Computed values

At the HSE06 level, KIF₂ (space group P6₃/mmc, #194) shows a calculated minimum direct band gap of 3.056 eV.
According to PBEsol, yttrium scandium indium nitride (Y₃Sc₂InN₆) (space group P3m1, #156) has an average volume per atom of 13 A^3/atom.
At the r²SCAN+rVV10 level, the Ru-Al compound Ru₅Al (space group P6̄m2, #187) shows a density of states N(E) averaged over approximately E_F ± 0.2 eV of 0.700 states/eV per atom.
According to r²SCAN+SOC, strontium gallium phosphide (SrGa₂P₂) (space group R3̄m, #166) has an electron effective mass of 0.35 m0.